Computed values

[HSE06] Si3B22C4 in Cm: calculated energy gap = 2.99 eV
[r2SCAN+U] CuNi4O5 in C2/m: ρ = 6.81 g/cc, decomposition energy (negative if stable) = 53 meV atom⁻¹
[HSE06] rock-salt calcium sulphide in Fm-3m: calculated energy gap = 3.41 eV [observed: band gap = 4.4 eV]
[r2SCAN] Y4AgGa3 in Amm2: calculated energy gap = 0.00 eV
[HSE06] Cs2TlInS4 in I-4: magnetic moment = 0.00 μB/atom
[r2SCAN] MgAl4Sb5 in I-4: magnetic moment = 0.00 μB/atom
[r2SCAN] BaGa2GeSiO8 in C2/c, no spin: heat of formation = -2.49 eV/atom
[r2SCAN] MoFe2Ru3 in R-3m: largest site-resolved magnetic moment = 2.91 μB, saturation magnetisation μ_0M_s = 0.39 T, spin polarization ratio at the Fermi energy (absolute value) = 28 %, E(lowest non-FM order) − E(FM) = -74 meV per magnetic atom